1. A15 BiNb3(100) surface: r²SCAN surface energy per unit area 1.87 J/m²
2. orthorhombic Ga3Fe13(011) surface (space group Amm2, orthorhombic): r²SCAN surface energy per unit area 2.06 J/m²